Simulation summary

compound  space group  functional  lattice parameter a [Å]  unit-cell parameter c [Å]  ρ [g/cm3]  mean nearest-neighbour distance [Å]  Ga–neighbour distance averaged over the 12 closest atoms [Å]
MnNi₆Ga  No. 123  DFT-r2SCAN  3.563  7.020  8.883  2.497  2.503